Simulation summary

Calculations on IrAlCaNaO6 (space group P4/n) with r2SCAN meta-GGA yield a net spin moment of 0.00 μ_B/atom.

With r2SCAN meta-GGA, we obtain for the (01-12) surface of Cu3Co3Se8 (space group R-3m) (no spin) a specific surface energy of 0.55 J/m^2.